First-principles data

At the HSE06 level, LaB12H12 (space group P31c) shows a theoretical min. direct gap of 0.51 eV.
According to HSE06, V2O3F (space group Amm2) has a theoretical min. direct gap of 2.05 eV.